Computed values

InMe3 adsorbed on β-Si3N4(10-10) with 4.5 NH2 and 4.5 NH per nm², intact molecule, surface coverage 0.76 nm^-2 by r2SCAN+rVV10 → shortest adsorbate–surface In–N distance 2.35 Å, maximum change in In–C bond length upon adsorption 0.041 Å